Calculated properties

GGA-PBEsol predicts that Hf2PtNi (P21/m) has a density of electronic states g(E) within roughly 0.2 eV on either side of the Fermi level of 0.588 states/eV per atom.